Task: estimate the SevenNet-0 (machine-learned potential) result for cubic Rb4Cl3F (Pm-3m) (remark: doubtful: the cell and its end members may not have kept one structure).
Answer: E_mix (ref. RbF and RbCl, both Fm-3m) 57.91 meV atom⁻¹